| Compound | Space group | Case | Theory | Calculated band gap [eV] |
|---|---|---|---|---|
| Ru2CuAl | Fm-3m | - | HISS | 0.00 |
| Sc2S2Se | Immm | -1% axial strain in the [001] direction | DFT (LDA) | 0.84 |